Computed values

an extra He atom in amorphous WN, in one cell, at the most stable site, with nearby atoms N 2.33, N 2.40, N 2.44, W 2.45, N 2.48, N 2.60, N 2.63, N 2.64, W 2.93, W 2.98, W 3.07, W 3.07, W 3.12 Å away / DFT-r2SCAN (remark: a learned potential made the glass) / vibrational frequency of He in the fixed host (lowest of three modes): 273 cm⁻¹ / vibrational frequency of He in the fixed host (middle of three modes): 400 cm⁻¹ / vibrational frequency of He in the fixed host (highest of three modes): 521 cm⁻¹